At the r2SCAN level, Ir15Ga16 in Cmmm shows a formation energy per atom of -0.45 eV/atom.

According to PBEsol, KTh2Te2Se in P-3m1 has a formation energy per atom of -1.35 eV/atom.